First-principles data

1. orthorhombic SnNb (Cmcm): r2SCAN L* value 77, CIELAB red-green coordinate a* 0.00, colour coordinate b* 3, metric chroma C*ab 3
2. tetragonal Ru3V2 (I4/mmm): r2SCAN L* value 85, CIELAB red-green coordinate a* -1, colour coordinate b* 0.00, metric chroma C*ab 1
3. BaAg3Au (I4mm): r2SCAN L* value 81, CIELAB red-green coordinate a* 0.00, colour coordinate b* 6, metric chroma C*ab 6
4. bct erbium rhodium boride: r2SCAN L* value 78, CIELAB red-green coordinate a* -1, colour coordinate b* 1, metric chroma C*ab 2